Simulation summary

formula, symmetry, system, method, quadrupole coupling eQVzz/h of ⁶⁹Ga [MHz], net spin on the atom (in its Voronoi cell) [electrons]
GaN, -, "Ca on the Ga site next to Li on the Ga site, charge -2, spin 1/2, about Cs symmetry, nucleus: Ga with 4 N at 1.90 to 1.96 Å, 1.9 Å from the atom with the most spin, mean of 2 alike", DD-PBE0 on HSE06 geometries, -10.3, -0.004
beta-Ga2O3, C2/m, "Li on Ga's site next to Si on Ga's site, charge 0, spin 1/2, on the Ga site with 4 O at a mean 1.84 Å and the Ga site with 4 O at a mean 1.84 Å, about C1 symmetry, nucleus: Ga with 4 O at 1.83 to 1.86 Å, 3.3 Å from the atom with the most spin", PBEsol on HSE06 geometries, 16.2, -0.001